1. amorphous Ga-Zn oxide (Ga:Zn = 5:1), O atom (bonded to 2 Ga and 1 Zn; 2.02 Å from the defect) at interstitial H (charge -1; as a hydroxyl; nearest metals Ga at 2.4 Å, Ga at 2.5 Å, Ga at 2.5 Å, Ga at 2.7 Å and Ga at 2.9 Å): LAK on r2SCAN geometries (remark: such values missed their lab check; a learned potential made the glass; metals trap two of the electrons; includes a lasting rearrangement of the glass) ¹⁷O quadrupole coupling constant (C_Q) 5.50 MHz
2. InGaZnO4 (amorphous, quench rate = 3 K/ps), O atom (bonded to 1 In and 2 Ga; 2.55 Å from the defect) at an O vacancy with one H 3.6 Å away (charge -1; as H on metal; the missing O was bonded to 2 In and 1 Zn; the metals nearest to the vacant site are Zn at 1.4 Å, Ga at 1.5 Å, In at 2.4 Å, Zn at 2.9 Å and Zn at 3.5 Å): HSE06 on r2SCAN geometries (remark: such values missed their lab check; a learned potential made the glass; metals trap two of the electrons, and in HSE06 such forms are almost never as stable as charge +1) ¹⁷O quadrupole coupling constant (C_Q) 5.44 MHz
3. a-In-Zn-O (cation ratio In:Zn = 2:1), O atom (bonded to 4 In; 3.66 Å from the defect) at an O vacancy holding two H (charge +2; as one H on metal and a hydroxyl; the missing O was bonded to 1 In and 2 Zn; nearest metals Zn at 1.7 Å, In at 2.1 Å, Zn at 2.5 Å, In at 3.4 Å and In at 3.5 Å): LAK on r2SCAN geometries (remark: such values missed their lab check; a learned potential made the glass) ¹⁷O quadrupole coupling constant (C_Q) 2.66 MHz
4. amorphous 1:3:6 indium-gallium-zinc oxide, O atom (bonded to 3 Ga; 3.33 Å from the defect) at interstitial H (charge -1; as a hydroxyl; nearest metals Ga at 2.5 Å, Zn at 2.5 Å, In at 3.0 Å, In at 3.0 Å and Ga at 3.0 Å): LAK on r2SCAN geometries (remark: such values missed their lab check; a learned potential made the glass; it may ionize in a larger cell; metals trap two of the electrons, and in HSE06 such forms are almost never as stable as charge +1) ¹⁷O quadrupole coupling constant (C_Q) 5.41 MHz
5. amorphous 1:2:1 indium-gallium-zinc oxide, O atom (bonded to 2 In and 2 Ga at 1.94 to 2.35 Å), defect-free, quenched sample 6: LAK on r2SCAN geometries (remark: such values missed their lab check; a learned potential made the glass) ¹⁷O quadrupole coupling constant (C_Q) 2.38 MHz
6. amorphous 2:1:3 indium-gallium-zinc oxide, O atom (bonded to 3 In and 1 Zn; to 3 In without the defect; 2.98 Å from the defect) at an O vacancy (charge +2; the missing O was bonded to 3 In and 1 Zn; nearest metals Zn at 2.1 Å, In at 2.2 Å, In at 2.4 Å, In at 2.6 Å and In at 3.5 Å): HSE06 on r2SCAN geometries (remark: such values missed their lab check; a learned potential made the glass; includes a lasting rearrangement of the glass) ¹⁷O quadrupole coupling constant (C_Q) 6.71 MHz
7. a-In-Zn-O (cation ratio In:Zn = 1:2), O atom (bonded to 2 In and 2 Zn; 3.81 Å from the defect) at an O vacancy with one H 2.9 Å away (charge -1; as H on metal; the missing O was bonded to 1 In and 3 Zn; the metals nearest to the vacant site are Zn at 1.5 Å, Zn at 1.6 Å, Zn at 1.9 Å, In at 2.7 Å and In at 2.9 Å): r²SCAN (remark: such values missed their lab check; a learned potential made the glass; metals trap two of the electrons, and in HSE06 such forms are almost never as stable as charge +1) ¹⁷O quadrupole coupling constant (C_Q) -2.49 MHz, asymmetry parameter η of the electric field gradient tensor 0.38
8. amorphous 10:1:1 indium-gallium-zinc oxide, O atom (bonded to 3 In; 2.82 Å from the defect) at an O vacancy (charge +2; the missing O was bonded to 3 In and 1 Ga; nearest metals Ga at 2.2 Å, In at 2.3 Å, In at 2.8 Å and Ga at 3.9 Å): r²SCAN (remark: such values missed their lab check; a learned potential made the glass; includes a lasting rearrangement of the glass) ¹⁷O quadrupole coupling constant (C_Q) -4.74 MHz, asymmetry parameter η of the electric field gradient tensor 0.79
9. amorphous 1:4:1 indium-gallium-zinc oxide, O atom (bonded to 1 In and 2 Ga; to 2 In and 2 Ga without the defect; 3.82 Å from the defect) at interstitial H (charge -1; as a hydroxyl; nearest metals Ga at 2.3 Å, Ga at 2.5 Å, Ga at 2.5 Å, Ga at 2.6 Å and Ga at 2.7 Å): HSE06 on r2SCAN geometries (remark: such values missed their lab check; a learned potential made the glass; it may ionize in a larger cell; metals trap two of the electrons, and in HSE06 such forms are almost never as stable as charge +1) ¹⁷O quadrupole coupling constant (C_Q) 5.46 MHz
10. a-In-Ga-O (cation ratio In:Ga = 1:5), O atom (bonded to 1 In and 2 Ga; 2.19 Å from the defect) at interstitial H (charge +1; as a hydroxyl; nearest metals Ga at 2.5 Å, In at 2.6 Å, Ga at 2.6 Å, In at 2.6 Å and Ga at 2.7 Å): r²SCAN (remark: such values missed their lab check; a learned potential made the glass) ¹⁷O quadrupole coupling constant (C_Q) 4.90 MHz, asymmetry parameter η of the electric field gradient tensor 0.72
11. a-Ga-Zn-O (cation ratio Ga:Zn = 1:5), O atom (bonded to 1 Ga and 3 Zn at 1.87 to 2.12 Å), defect-free, quenched sample 4: LAK on r2SCAN geometries (remark: such values missed their lab check; a learned potential made the glass) ¹⁷O quadrupole coupling constant (C_Q) -2.85 MHz
12. amorphous 2:3:1 indium-gallium-zinc oxide, O atom (neighbours Ga at 1.84 Å (which has 4 O), Ga at 1.91 Å (5 O), In at 2.37 Å (5 O), In at 2.39 Å (6 O); 3.91 Å from the defect) at an O vacancy holding one H (charge -1; as H on metal; the missing O was bonded to 2 In, 1 Ga and 1 Zn; nearest metals In at 1.7 Å, Zn at 2.2 Å, Ga at 2.3 Å, In at 3.1 Å and Ga at 3.4 Å): LAK on r2SCAN geometries (remark: such values missed their lab check; a learned potential made the glass; it may ionize in a larger cell; metals trap two of the electrons, and in HSE06 such forms are almost never as stable as charge +1) ¹⁷O quadrupole coupling constant (C_Q) 2.45 MHz, asymmetry parameter η of the electric field gradient tensor 0.44
13. In2O3 (amorphous), O atom (bonded to 4 In at 2.08 to 2.28 Å) (the higher in coupling of 2 such), defect-free, quenched sample 7: r2SCAN with semicore states (remark: such values missed their lab check; a learned potential made the glass) ¹⁷O quadrupole coupling constant (C_Q) -2.09 MHz
14. a-In-Zn-O (cation ratio In:Zn = 1:1), O atom (bonded to 2 In and 2 Zn; 2.87 Å from the defect) at an O vacancy holding two H (charge 0; as two H on metals; the missing O was bonded to 3 In; nearest metals In at 1.9 Å, In at 2.3 Å, In at 2.4 Å, Zn at 3.2 Å and Zn at 3.3 Å): HSE06 on r2SCAN geometries (remark: such values missed their lab check; a learned potential made the glass; includes a lasting rearrangement of the glass) ¹⁷O quadrupole coupling constant (C_Q) 2.10 MHz
15. a-Ga-Zn-O (cation ratio Ga:Zn = 1:1), O atom (bonded to 1 Ga and 3 Zn at 1.94 to 2.15 Å), defect-free, quenched sample 8: r2SCAN with semicore states (remark: such values missed their lab check; a learned potential made the glass) ¹⁷O quadrupole coupling constant (C_Q) 2.42 MHz
16. amorphous In-Ga oxide (In:Ga = 2:1), O atom (bonded to 2 In and 1 Ga; 3.72 Å from the defect) at an O vacancy holding one H (charge -1; as H on metal; the missing O was bonded to 2 In and 2 Ga; nearest metals In at 1.9 Å, Ga at 1.9 Å, Ga at 2.1 Å, In at 2.6 Å and Ga at 3.5 Å): HSE06 on r2SCAN geometries (remark: such values missed their lab check; a learned potential made the glass; metals trap two of the electrons, and in HSE06 such forms are almost never as stable as charge +1) ¹⁷O quadrupole coupling constant (C_Q) 5.06 MHz